| Compound | Method | Defect formation energy relative to the atom in c-Si [eV] |
|---|---|---|
| elementary Ge diffusion step along Si⁰→Si²⁺→O at the rough interface of SiO2 with (001)-oriented silicon (entry 30, 2.35 Å Si–Si bond, 144° Si–O–Si angle) | hybrid DFT (HSE06) | 2.81 |